First-principles data

Within r2SCAN+rVV10, the GaCl adsorption complex on clean Cu(111) (intact molecule, surface coverage 1.14 nm^-2) is found to have a net atoms-in-molecules (Bader) charge on the adsorbate of 0.17 e and a Φ(with adsorbate) − Φ(without adsorbate) of 0.35 eV.
MoF on F-precovered Mo(321) (5.4 F/nm²) (1.11 nm² surface supercell) was studied in rev-vdW-DF2 (remark: the layer rearranges into a higher form than its reference, and a lower one may exist), where its net QTAIM charge on the adsorbate equals -0.12 e, its change in surface work function after adsorption equals 0.24 eV and its highest harmonic vibrational frequency of the adsorbate equals 626 cm^-1.
O/CoSi(100) (Co/Si termination, Si precoverage 13.7 nm⁻²) (1.17 nm² surface supercell) was studied in rev-vdW-DF2, where its net QTAIM charge on the adsorbate equals -1.63 e, its change in surface work function after adsorption equals 0.09 eV and its highest harmonic vibrational frequency of the adsorbate equals 669 cm^-1.
CH2C adsorbed on Ni-terminated δ-Ni2Si(100) (axes b < a < c) was studied in rev-vdW-DF2, where its net QTAIM charge on the adsorbate equals -0.96 e, its Δφ on adsorption at 1.05 nm² per adsorbate equals -0.23 eV and its highest harmonic vibrational frequency of the adsorbate equals 3075 cm^-1.
Within r2SCAN+rVV10, atomic Br adsorbed on bare α-Al2O3(0001) (coverage of 0.73 nm⁻²) is found to have a net atoms-in-molecules (Bader) charge on the adsorbate of -0.64 e, a vacuum level shift upon adsorption of 0.40 eV and a magnitude of the net Hirshfeld spin moment on the adsorbate of 0.23 μ_B.
Within r2SCAN+rVV10, atomic O adsorbed on fluorinated anatase TiO2(001), with 4.7 terminal F per nm² (coverage of 0.78 nm⁻²) (remark: the real surface's reconstruction is left out) is found to have a net atoms-in-molecules (Bader) charge on the adsorbate of -0.45 e, a vacuum level shift upon adsorption of -0.07 eV and a magnitude of the net Hirshfeld spin moment on the adsorbate of 0.00 μ_B.
SiClOH adsorbed on Si-terminated hexagonal MoSi2(10-11) was studied in rev-vdW-DF2, where its net QTAIM charge on the adsorbate equals -0.50 e, its Δφ on adsorption at 1.07 nm² per adsorbate equals -0.19 eV and its highest harmonic vibrational frequency of the adsorbate equals 3500 cm^-1.
BH adsorbed on Ru(0001) was studied in rev-vdW-DF2, where its net QTAIM charge on the adsorbate equals -0.02 e, its Δφ on adsorption at 1.02 nm² per adsorbate equals 0.06 eV and its highest harmonic vibrational frequency of the adsorbate equals 2489 cm^-1.
NCCN on the (211) surface of rhodium was studied in rev-vdW-DF2, where its net QTAIM charge on the adsorbate equals -1.02 e, its Δφ on adsorption at 1.07 nm² per adsorbate equals 0.24 eV and its highest harmonic vibrational frequency of the adsorbate equals 1506 cm^-1.
Ru(EtCp)2 adsorbed on W(110), with half a layer of O in threefold hollows (2×1) (intact molecule, surface coverage 0.88 nm^-2) was studied in r2SCAN+rVV10, where its net atoms-in-molecules (Bader) charge on the adsorbate equals 0.08 e and its Φ(with adsorbate) − Φ(without adsorbate) equals -0.74 eV.
HfCp(NMe2)3 adsorbed on 4H-SiC(0001), with one OH on each top Si atom (coverage 1.02 per nm², intact) was studied in r2SCAN+rVV10 (remark: an idealized termination), where its net atoms-in-molecules (Bader) charge on the adsorbate equals 0.04 e and its vacuum level shift upon adsorption equals -0.18 eV.
CF3COOH on an a-SiO2 surface with an OH density of 4.1 nm⁻² (intact molecule, surface coverage 0.69 nm^-2) was studied in r2SCAN+rVV10 (remark: one small patch, and a learned potential made the glass; the surface is metastable, as it has a lower form), where its net atoms-in-molecules (Bader) charge on the adsorbate equals -0.03 e and its vacuum level shift upon adsorption equals 0.03 eV.
atomic F adsorbed on Ir(111) precovered with 13.6 F per nm² (1.03 nm² cell) was studied in rev-vdW-DF2, where its net QTAIM charge on the adsorbate equals -0.44 e, its change in surface work function after adsorption equals 0.10 eV and its highest harmonic vibrational frequency of the adsorbate equals 577 cm^-1.
Within rev-vdW-DF2, Rh(CH3CH(CH2)CH3)(PF3)2 adsorbed on Al/Rh-terminated RhAl(110) is found to have a net QTAIM charge on the adsorbate of -0.81 e, a Δφ on adsorption at 1.77 nm² per adsorbate of 0.05 eV and a highest harmonic vibrational frequency of the adsorbate of 3003 cm^-1.
dicobalt hexacarbonyl tert-butylacetylene adsorbed on TiN(111), with a full layer of O in the places of the next N (intact molecule, surface coverage 0.68 nm^-2) was studied in r2SCAN+rVV10 (remark: an idealized termination), where its net atoms-in-molecules (Bader) charge on the adsorbate equals 0.01 e and its Φ(with adsorbate) − Φ(without adsorbate) equals 0.18 eV.
Within rev-vdW-DF2, OCCHCO on the (0001) surface of cobalt is found to have a net QTAIM charge on the adsorbate of -1.20 e, a Δφ on adsorption at 0.85 nm² per adsorbate of 0.07 eV and a highest harmonic vibrational frequency of the adsorbate of 3030 cm^-1.
Within r2SCAN+rVV10, SiCl4 on unpassivated InAs(110) (intact molecule, surface coverage 0.64 nm^-2) (remark: at best metastable, as a reacted form is lower in r2SCAN+rVV10) is found to have a net atoms-in-molecules (Bader) charge on the adsorbate of -0.03 e and a vacuum level shift upon adsorption of -0.27 eV.
Within r2SCAN+rVV10, NF3 adsorption on AlN(0001) covered by NH2 on 0.75 and NH3 on 0.25 of the top Al atoms (intact molecule, surface coverage 1.00 nm^-2) (remark: the slab has an unscreened polarization field) is found to have a net atoms-in-molecules (Bader) charge on the adsorbate of -0.02 e and a vacuum level shift upon adsorption of 0.09 eV.
surface-bound BC on IrSi (011) in the b < a < c axis setting, Si-terminated was studied in rev-vdW-DF2 (remark: the surface itself rearranges), where its net QTAIM charge on the adsorbate equals -0.85 e, its Δφ on adsorption at 1.57 nm² per adsorbate equals -0.05 eV and its highest harmonic vibrational frequency of the adsorbate equals 1275 cm^-1.
SiClN(CH3)2 adsorbed on Ni/Si-terminated NiSi(010) (axes b < a < c) was studied in rev-vdW-DF2, where its net QTAIM charge on the adsorbate equals -0.27 e, its Δφ on adsorption at 1.16 nm² per adsorbate equals -0.46 eV and its highest harmonic vibrational frequency of the adsorbate equals 3024 cm^-1.
Within r2SCAN+rVV10, PH3* on β-Ga2O3(010) fluorinated with 2.9 on-top and 8.7 bridging F per nm² (intact molecule, surface coverage 0.73 nm^-2) (remark: the surface is metastable, as it has a lower form; a bond of the surface opens) is found to have a net atoms-in-molecules (Bader) charge on the adsorbate of 0.38 e and a vacuum level shift upon adsorption of -0.86 eV.
Within r2SCAN+rVV10, the AsH3 adsorption complex on an isolated two-dimensional MoS2 single layer (intact molecule, surface coverage 0.72 nm^-2) is found to have a net atoms-in-molecules (Bader) charge on the adsorbate of 0.01 e and a vacuum level shift upon adsorption of -0.05 eV.
atomic O adsorbed on bare wurtzite ZnO(10-10) (coverage of 0.75 nm⁻²) was studied in r2SCAN+rVV10 (remark: a bond of the surface opens), where its net atoms-in-molecules (Bader) charge on the adsorbate equals -0.57 e, its vacuum level shift upon adsorption equals 0.28 eV and its magnitude of the net Hirshfeld spin moment on the adsorbate equals 0.00 μ_B.
Within r2SCAN+rVV10, HF adsorbate on hexagonal La2O3(0001) bearing 10.0 OH per nm² from hydroxylation (intact molecule, surface coverage 0.83 nm^-2) (remark: one of several forms of this termination; the surface is metastable, as it has a lower form; at best metastable, as a reacted form is lower in r2SCAN+rVV10) is found to have a net atoms-in-molecules (Bader) charge on the adsorbate of -0.11 e and a vacuum level shift upon adsorption of 0.57 eV.
Within rev-vdW-DF2, SiF3 adsorbed on Ru/Si-terminated CsCl-type RuSi(110) is found to have a net QTAIM charge on the adsorbate of -0.08 e, a Δφ on adsorption at 0.97 nm² per adsorbate of 0.79 eV and a highest harmonic vibrational frequency of the adsorbate of 856 cm^-1.
MoO2(HCl)N adsorbed on the Mo/N-terminated (001) surface of β-Mo2N was studied in rev-vdW-DF2 (remark: some starts fell apart, so it may be short-lived), where its net QTAIM charge on the adsorbate equals -1.49 e, its Δφ on adsorption at 1.08 nm² per adsorbate equals -0.11 eV and its highest harmonic vibrational frequency of the adsorbate equals 2798 cm^-1.
imidazole adsorbed on Si(100)-(2×1), with one H on each dimer atom (intact molecule, surface coverage 0.85 nm^-2) was studied in r2SCAN+rVV10, where its net atoms-in-molecules (Bader) charge on the adsorbate equals 0.00 e and its vacuum level shift upon adsorption equals -0.01 eV.
Within r2SCAN+rVV10, EtSH adsorbed on bare CoSi2(111), ending in a Si-Co-Si trilayer (intact molecule, surface coverage 0.91 nm^-2) is found to have a net atoms-in-molecules (Bader) charge on the adsorbate of 0.10 e and a Φ(with adsorbate) − Φ(without adsorbate) of -1.00 eV.
HNMe2 adsorbed on bare rutile SnO2(110) (intact molecule, surface coverage 0.78 nm^-2) was studied in r2SCAN+rVV10, where its net atoms-in-molecules (Bader) charge on the adsorbate equals 0.19 e and its vacuum level shift upon adsorption equals -0.91 eV.
Ta(CH3O)5 adsorbed on Al-terminated Al3Ta(110) precovered with 17.2 Al per nm² (1.86 nm² cell) was studied in rev-vdW-DF2, where its net QTAIM charge on the adsorbate equals -1.76 e, its change in surface work function after adsorption equals -0.93 eV and its highest harmonic vibrational frequency of the adsorbate equals 3038 cm^-1.
iPrOH adsorbed on bare monoclinic WO3(001) (intact molecule, surface coverage 0.92 nm^-2) was studied in r2SCAN+rVV10 (remark: distant slab atoms move, so it may depend on the cell's size), where its net atoms-in-molecules (Bader) charge on the adsorbate equals 0.09 e and its vacuum level shift upon adsorption equals -0.83 eV.
hexafluorobutadiene adsorbed on bare Si0.5Ge0.5(100), with buckled dimers (p(2×2)) (intact molecule, surface coverage 0.82 nm^-2) was studied in r2SCAN+rVV10 (remark: one random arrangement of the alloy), where its net atoms-in-molecules (Bader) charge on the adsorbate equals -1.18 e and its vacuum level shift upon adsorption equals 0.51 eV.